{"formula": "C8H6EuNO8", "sg": "P-1", "xc": "r2SCAN+rVV10", "hole mass (at 15° from [101]) [m_e]": 3.2, "hole mass (at 11° from b) [m_e]": 10, "hole mass (at 12° from [1−1−1]) [m_e]": 34}
{"formula": "PdSCl2", "sg": "P-1", "xc": "r2SCAN+rVV10", "hole mass (at 15° from [11−1]) [m_e]": 1.5, "hole mass (at 4° from [111]) [m_e]": 7.7, "hole mass (at 21° from [1−10]) [m_e]": 16}
{"formula": "RaCa6O17P4", "sg": "R-3m", "xc": "r²SCAN", "hole mass (in the ab plane) [m_e]": 9.8}
{"formula": "LiNa2RbCl4", "sg": "Cmcm", "xc": "r2SCAN+rVV10", "hole mass (along c) [m_e]": 2.0, "hole mass (along a) [m_e]": 7.2, "hole mass (along b) [m_e]": 7.5}
{"formula": "C9H4CoN2O4", "sg": "P21/c", "xc": "r2SCAN+rVV10", "hole mass (along b) [m_e]": 12}
{"formula": "TcNa2CsO4", "sg": "I-42m", "xc": "r²SCAN", "hole mass (in the ab plane) [m_e]": 5.7, "hole mass (along c) [m_e]": 4.6}
{"formula": "AgSb2F12", "sg": "P-1", "xc": "r2SCAN+rVV10", "hole mass (at 34° from the normal to the ac plane) [m_e]": 9.1}
{"formula": "PuCdRb2S4", "sg": "P2/m", "xc": "r2SCAN+rVV10", "hole mass (along b) [m_e]": 0.37, "hole mass (along a) [m_e]": 2.9}
{"formula": "Sr2Cs2SbP", "sg": "P4mm", "xc": "r2SCAN+rVV10", "hole mass (in the ab plane) [m_e]": 1.9, "hole mass (along c) [m_e]": 1.1}
{"formula": "AgCaF4", "sg": "I41/a", "xc": "r²SCAN", "hole mass (in the ab plane) [m_e]": 18}
{"formula": "C13H11NSSe", "sg": "P-1", "xc": "r2SCAN+rVV10", "hole mass (at 10° from c) [m_e]": 2.6, "hole mass (at 23° from [11−1]) [m_e]": 5.0, "hole mass (at 19° from the normal to the ac plane) [m_e]": 12}
{"formula": "C5H4LiNO3S", "sg": "P-1", "xc": "r2SCAN+rVV10", "hole mass (at 13° from [101]) [m_e]": 15, "hole mass (at 23° from [10−1]) [m_e]": 30}
{"formula": "RbBaPaO4", "sg": "I4mm", "xc": "r²SCAN", "hole mass (in the ab plane) [m_e]": 6.7, "hole mass (along c) [m_e]": 2.5}
{"formula": "HgTlIF2", "sg": "P21/m", "xc": "r2SCAN+rVV10", "hole mass (at 16° from c) [m_e]": 0.50, "hole mass (at 16° from the normal to the bc plane) [m_e]": 1.4, "hole mass (along b) [m_e]": 2.6}
{"formula": "MnOF", "sg": "C2/m", "xc": "r2SCAN+U", "hole mass (along b) [m_e]": 1.4, "hole mass (at 4° from c) [m_e]": 2.3, "hole mass (at 4° from the normal to the bc plane) [m_e]": 6.1}
{"formula": "Ir2V2GeSi", "sg": "Pm", "xc": "r²SCAN", "hole mass (at 2° from [101]) [m_e]": 0.93, "hole mass (across that direction) [m_e]": 0.98}